First-principles data

formula, method, remark, energy of the substitutional S above the most stable state of S there [eV], energy of the pair of substitutional S and a vacancy on Ir sites above the most stable state of S there [eV], energy of the S interstitial or interstitialcy above the most stable state of S there [eV]
S diffusion along the Σ11 (113)[1-10] symmetric tilt grain boundary in fcc Ir, DFT-PBEsol, the same calculation in r2SCAN missed its lab check, 0.00, 0.77, 1.33